DFT results

bare rutile TiO2(110), ordered monolayer of the phosphonic acid C8H19O3P (R-PO(OH)2 → RPO3H* + H*, R = octyl, H* on a surface anion), coverage 3.49 molecules nm⁻², 2 per surface cell by optB88-vdW on rev-vdW-DF2 geometries (remark: this kind of calculation missed its lab check; sensitive to the slab's thickness; such changes were mostly too negative; protons moved, so the layer isn't quite the equation's product) => work function change upon coating (vacuum level shift, no band bending) -1.47 eV
clean monoclinic HfO₂(001), ordered monolayer of the carboxylic acid C3H6O2 (R-COOH → RCOO* + H*, R = ethyl, H* on a surface anion), coverage 2.53 molecules nm⁻², 2 per surface cell by optB88-vdW on rev-vdW-DF2 geometries (remark: this kind of calculation missed its lab check; such changes were mostly too negative; includes a rearrangement of the surface) => work function change upon coating (vacuum level shift, no band bending) -1.76 eV
pristine (0001) facet of Co, ordered monolayer of the amine C12H27N (R-NH2 → RNH2*, R = dodecyl), coverage 5.44 molecules nm⁻², 2 per surface cell by optB88-vdW on rev-vdW-DF2 geometries (remark: this kind of calculation missed its lab check; such changes were mostly too negative; noisy by about 0.05 eV) => WF shift vs. uncoated substrate -3.23 eV
pristine (110) facet of W, ordered monolayer of the alcohol C18H38O (R-OH → RO* + ½ H2, R = octadecyl), coverage 4.04 molecules nm⁻², 2 per surface cell by rev-vdW-DF2 (remark: this kind of calculation missed its lab check; such changes were mostly too negative) => WF shift vs. uncoated substrate -2.16 eV
pristine (111) facet of Cu, ordered monolayer of the amine C10H6F17N (R-NH2 → RNH2*, R = 1H,1H,2H,2H-perfluorodecyl), coverage 2.6 molecules nm⁻², 1 per surface cell by rev-vdW-DF2 (remark: this kind of calculation missed its lab check; such changes were mostly too negative) => WF shift vs. uncoated substrate -1.02 eV
clean monoclinic WO₃(001), ordered monolayer of the sulfonic acid C8H18O3S (R-SO3H → RSO3* + H*, R = octyl, H* on a surface anion), coverage 1.84 molecules nm⁻², 1 per surface cell by rev-vdW-DF2 (remark: this kind of calculation missed its lab check; such changes were mostly too negative; protons moved, so the layer isn't quite the equation's product) => work function change upon coating (vacuum level shift, no band bending) -0.75 eV
bare α-Al2O3(0001), ordered monolayer of the carboxylic acid C11H5F17O2 (R-COOH → RCOO* + H*, R = 1H,1H,2H,2H-perfluorodecyl, H* on a surface anion), 3.41 molecules per nm², 2 per cell by r²SCAN+rVV10 on rev-vdW-DF2 geometries (remark: this kind of calculation missed its lab check; such changes were mostly too negative; includes a rearrangement of the surface) => work function change upon coating (vacuum level shift, no band bending) 0.66 eV
pristine (0001) facet of Ru, ordered monolayer of the sulfonic acid C8H18O3S (R-SO3H → RSO3* + ½ H2, R = octyl), coverage 3.17 molecules nm⁻², 1 per surface cell by optB88-vdW on rev-vdW-DF2 geometries (remark: this kind of calculation missed its lab check; such changes were mostly too negative; noisy by about 0.05 eV) => WF shift vs. uncoated substrate -2.45 eV
bare Au(111), ordered monolayer of the thiol C10H5F17S (R-SH → RS* + ½ H2, R = 1H,1H,2H,2H-perfluorodecyl), 3.43 molecules per nm², 1 per cell by optB88-vdW on rev-vdW-DF2 geometries (remark: this kind of calculation missed its lab check; without the metal adatoms that real thiolates bind; such changes were mostly too negative; noisy by about 0.05 eV; without the herringbone reconstruction) => WF shift vs. uncoated substrate -0.09 eV
adsorbate-free TiN(100), ordered monolayer of the thiol C10H5F17S (R-SH → RS* + ½ H2, R = 1H,1H,2H,2H-perfluorodecyl), coverage 3.74 molecules nm⁻², 2 per surface cell by BEEF-vdW on rev-vdW-DF2 geometries (remark: this kind of calculation missed its lab check; such changes were mostly too negative) => WF shift vs. uncoated substrate 2.65 eV
adsorbate-free Cu₂O(111), ordered monolayer of the thiol C11H22S (R-SH → RS* + H*, R = undec-10-enyl, H* on a surface anion), coverage 3.23 molecules nm⁻², 1 per surface cell by BEEF-vdW on rev-vdW-DF2 geometries (remark: this kind of calculation missed its lab check; such changes were mostly too negative; a non-stoichiometric surface may be more stable; includes a rearrangement of the surface) => work function change upon coating (vacuum level shift, no band bending) -1.06 eV
α-quartz SiO₂(0001) slab with a geminal hydroxyl coverage of 9.7 OH/nm², ordered monolayer of the aminosilane C6H17NSi (O-H* + R-SiMe2(NMe2) → O-SiMe2R* + HNMe2, R = ethyl), coverage 1.95 molecules nm⁻², 2 per surface cell by optB88-vdW on rev-vdW-DF2 geometries (remark: this kind of calculation missed its lab check; such changes were mostly too negative) => work function change upon coating (vacuum level shift, no band bending) -0.97 eV
bare Mo(110), ordered monolayer of the carboxylic acid C3H6O2 (R-COOH → RCOO* + ½ H2, R = ethyl), 3.58 molecules per nm², 1 per cell by BEEF-vdW on rev-vdW-DF2 geometries (remark: this kind of calculation missed its lab check; such changes were mostly too negative; a carboxylate has bent over, and binds through its carbon too) => WF shift vs. uncoated substrate -0.76 eV
clean monoclinic ZrO₂(1̄11), ordered monolayer of the sulfonic acid C8H18O3S (R-SO3H → RSO3* + H*, R = octyl, H* on a surface anion), coverage 2.25 molecules nm⁻², 1 per surface cell by rev-vdW-DF2 (remark: this kind of calculation missed its lab check; such changes were mostly too negative) => work function change upon coating (vacuum level shift, no band bending) -1.12 eV